Calculated properties

Formula & Symmetry & Theory & Magnetic moment [μB/atom] \\
\hline
SnGe$_{3}$O$_{8}$ & No. 71 & r2SCANh & 0.00 \\